Simulation summary

Q: What does DFT-r2SCAN give for TlAlO<sub>2</sub> (R32, rhombohedral)?
A: The total magnetic moment per atom is 0.0 μB per atom.

Q: What does DFT-HSE06 give for CuAuSc2O4 (R-3m)?
A: The total magnetic moment per atom is 0.0 μB per atom.

Q: What does r²SCAN+rVV10 give for InAsO<sub>4</sub> (Cmcm, orthorhombic)?
A: The total magnetic moment per atom is 0.0 μB per atom.

Q: What does DFT-r2SCAN give for CaGdPt<sub>2</sub> (Fm-3m, cubic)?
A: The total magnetic moment per atom is 1.8 μB per atom.

Task: estimate the DFT-r2SCAN result for MoAlB MAB phase.
Answer: total magnetic moment per atom 0.0 μB per atom

Q: What does r²SCAN+rVV10 give for β-SnSe (Cmcm, orthorhombic)?
A: The total magnetic moment per atom is 0.0 μB per atom.

Task: estimate the DFT-r2SCAN result for BeSiN<sub>2</sub> (Pna2<sub>1</sub>, orthorhombic).
Answer: total magnetic moment per atom 0.0 μB per atom

Q: What does DFT-r2SCAN give for chalcopyrite CdSiAs<sub>2</sub> (I-42d, tetragonal)?
A: The total magnetic moment per atom is 0.0 μB per atom.